Calculated properties

Q: What does r2SCAN with HSE06 band edges give for Si(001) covered by TaSn<sub>2</sub> (remark: this method failed its lab check)?
A: The Schottky barrier Φ<sub>n</sub> is 0.56 eV and the Schottky barrier Φ<sub>p</sub> is 0.56 eV.

Q: What does r2SCAN with HSE06 band edges give for BP(001) covered by MoB (remark: this method failed its lab check)?
A: The Schottky barrier Φ<sub>n</sub> is 1.59 eV and the Schottky barrier Φ<sub>p</sub> is 0.35 eV.

Task: estimate the r2SCAN+rVV10 result for a Pnma YAlO<sub>3</sub>(001)/Fm-3m TiN(100) junction (remark: an idealized interface; this method failed its lab check).
Answer: relaxed-ion A/C of the interface -5.0 m²/F and added EOT (electronic + ionic response) -1.7 Å

Q: What does r2SCAN+rVV10 with HSE06 band edges give for P6<sub>3</sub>cm YInO<sub>3</sub>(10-10) covered by I-42d AgAlSe<sub>2</sub>(101)?
A: The valence band offset (AgAlSe<sub>2</sub> relative to YInO<sub>3</sub>) is 1.83 eV and the conduction band offset (AgAlSe<sub>2</sub> relative to YInO<sub>3</sub>) is 0.57 eV.

Q: What does r2SCAN with HSE06 band edges give for 4H-SiC(000-1) covered by Zr<sub>5</sub>Ge<sub>3</sub> (remark: this method failed its lab check)?
A: The Schottky barrier Φ<sub>n</sub> is 1.19 eV and the Schottky barrier Φ<sub>p</sub> is 1.95 eV.

Q: What does r2SCAN meta-GGA give for Si(001) covered by CoSi, with Pt segregation?
A: The γ<sub>int</sub> is 1.16 J m⁻².

Task: estimate the r2SCAN+rVV10 result for a Fdd2 Ag<sub>2</sub>O<sub>3</sub>(010)/I4<sub>1</sub>/a BaWO<sub>4</sub>(101) junction.
Answer: W<sub>sep</sub> 1.25 J m⁻², closest atomic contact across the interface 2.13 Å and interface dipole potential 2.28 eV

Q: What does r2SCAN+rVV10 give for R-3 ZnPdF6(01-12) on R-3c Ga2O3(01-12)?
A: The W<sub>sep</sub> is 1.01 J m⁻², the closest atomic contact across the interface is 1.88 Å and the interface dipole potential is 2.23 eV.

Task: estimate the r2SCAN meta-GGA result for Si(001) covered by TiSi, with Ba segregation.
Answer: γ<sub>int</sub> 1.43 J m⁻²

Q: What does r2SCAN with hybrid band edges give for amorphous Ta0.6Mg0.4O1.9 on 4H-SiC (remark: a learned potential made the glass)?
A: The valence-edge offset (barrier for holes from 4H-SiC into Ta<sub>0.6</sub>Mg<sub>0.4</sub>O<sub>1.9</sub>) is 2.575 eV.

Q: What does r2SCAN+rVV10 with HSE06 band edges give for Pnma Sr<sub>3</sub>GeO(010) covered by Pnma LaBO<sub>3</sub>(101)?
A: The valence band offset (LaBO<sub>3</sub> relative to Sr<sub>3</sub>GeO) is -4.87 eV and the conduction band offset (LaBO<sub>3</sub> relative to Sr<sub>3</sub>GeO) is 1.21 eV.

Task: estimate the r2SCAN+rVV10 with HSE06 band edges result for I-42d CuInTe2(001) on P4/nmm AgLaOS(001).
Answer: valence band offset (CuInTe<sub>2</sub> relative to AgLaOS) 0.73 eV and conduction band offset (CuInTe<sub>2</sub> relative to AgLaOS) -0.83 eV